Calculated properties

crystal  case  theory  remark  Hirshfeld moment of V [μB]  net spin moment [μB]
isolated V atom on a suspended pristine 1T-HfS2 monolayer  at the relaxed adatom position  r²SCAN+rVV10  the spin state depends on the k-mesh  2.08  1